First-principles data

Compound & Symmetry & Method & Surface energy [J/m2] \\
\hline
monoclinic LiLa2RuO6(011) slab & P21/c, no. 14 & r2SCAN & 0.97 \\
tetragonal CeRhIn5(100) slab & P4/mmm, no. 123 & r2SCAN & 0.99 \\